Q: What does r2SCAN+D3(BJ) give for a substitutional Cl impurity at the S site in TiS (P-6m2, #187) (1 in 27)?
A: The substitution energy E_sub is 1.43 eV.

Task: estimate the PBEsol result for Sr2OPo (P4/nmm, #129).
Answer: lowest q = 0 optical phonon frequency ν_opt (minus sign if imaginary) 38.95 1/cm

Task: estimate the AM05 result for CaAg11Zn (P-1, #2).
Answer: density of states within about 0.4 eV of the Fermi energy 0.306 states/eV per atom

Q: What does PBEsol give for a neutral missing Cr atom in MgMnCr4Se8 (F-43m, #216) (28-atom cell, from the pure elements)?
A: The ΔE_f is 2.34 eV.

Q: What does HSE06 give for a substitutional In impurity at the Ge site in La2NiGeO6 (C2/m, #12) (1 in 4) (remark: not the ground state)?
A: The calculated largest spacing between adjacent energy levels near the Fermi level is 2.646 eV, the calculated highest occupied to lowest unoccupied eigenvalue gap is 0.000 eV, the total spin magnetic moment of the cell is 7 Bohr magnetons and the maximum site-projected spin moment is 1.708 Bohr magnetons.

Task: estimate the PET-MAD-S 1.6 (machine-learned potential) result for BaCa2P2 (P-3m1).
Answer: polycrystalline shear modulus in the Voigt-Reuss-Hill approximation 24.65 GPa, VRH Young's modulus 61.36 GPa, Poisson's ratio (Voigt–Reuss–Hill average) 0.244, speed of sound (longitudinal, polycrystalline) 4.925 km s⁻¹, shear sound speed (polycrystalline) 2.864 km s⁻¹ and Debye temperature derived from elastic moduli 301.6 K

Q: What does PBEsol+DMFT give for Co7Ge4 (P-6m2, #187)?
A: The max. long-lived d moment (PM state) is 0.541 Bohr magnetons and the largest instantaneous d-electron local moment is 1.506 Bohr magnetons.

Q: What does r2SCAN give for a substitutional Zn impurity at the Al site in Ba2WAlO6 (Fm-3m, #225) (1 in 4)?
A: The substitution energy E_sub is 2.05 eV.

Task: estimate the HISS result for a neutral missing Ti atom (site 1 of 2) in ordered Hf0.2Ti0.8Te2 (P-3m1, #164) (45-atom cell).
Answer: density of states within about 0.4 eV of the Fermi energy 0.303 states/eV per atom

Task: estimate the r2SCAN result for Zn4Ge4SiAs7 (C2, #5) (far pair).
Answer: energy change ΔE on forming the pair from isolated defects -0.012 eV

Task: estimate the HSE06 result for a substitutional P impurity at the O site (3-fold site) in Pb3O4 (Pbam, #55) (1 in 16).
Answer: substitution energy E_sub 3.96 eV

Q: What does r2SCAN give for ordered TaMo0.5W0.5SiC3 (Cm, #8)?
A: The V/N is 12.4 A^3/atom.